{"formula": "orthorhombic NaBaInP₂", "sg": "Cmc2₁", "xc": "PBE", "net spin moment [μB/atom]": 0.00}
{"formula": "monoclinic Co₂Mn₃F₁₀", "sg": "C2/m", "xc": "PBE+U", "remark": "the magnetic order is undecided", "maximum atomic magnetic moment μ_max [μB]": 4.28, "net magnetization [T]": 0.51, "ferromagnetic stabilization energy relative to the lowest competing magnetic order [meV per magnetic atom]": -17}
{"formula": "tetragonal Ca₄PtAu₂Pb", "sg": "P4/mmm", "xc": "r2SCAN", "net spin moment [μB/atom]": 0.00}
{"formula": "tetragonal KMnTe₂", "sg": "I4̄m2", "xc": "r2SCAN", "V/N [Å³ per atom]": 33.7}
{"formula": "LiLuTe2", "sg": "R-3m", "xc": "HSE06", "calculated lowest direct bandgap [eV]": 3.16}
{"formula": "α-W2C", "sg": "P-3m1", "xc": "r2SCAN", "calculated band gap [eV]": 0.00, "measured": "W2C (orthorhombic, Pbcn): band gap = 0 eV (metallic, no gap)"}
{"formula": "hexagonal RhPd", "sg": "P6₃/mmc", "case": "non-spin-polarized", "xc": "r2SCAN", "formation enthalpy [eV atom⁻¹]": 0.11}
{"formula": "hexagonal barium gallate", "sg": "P6₃22", "xc": "PBE", "calculated band gap [eV]": 3.00}
{"formula": "rhombohedral CsBiF₄", "sg": "R3̄m", "xc": "r2SCAN", "net spin moment [μB/atom]": 0.00}
{"formula": "monoclinic bismuth chromite", "sg": "C2", "xc": "PBE+U", "formation enthalpy [eV atom⁻¹]": -1.68}
{"formula": "demicheleite-(Cl) (bismuth sulfochloride)", "xc": "r2SCAN+rVV10", "chain binding energy [meV/Å]": 330}
{"formula": "tetragonal RbZnIn₂P₃", "sg": "P4₂/mmc", "xc": "r2SCAN", "mass per unit volume [g/cm³]": 4.31, "energy above the convex hull of competing phases [meV/atom]": 33, "cohesive energy per atom [eV atom⁻¹]": 2.87}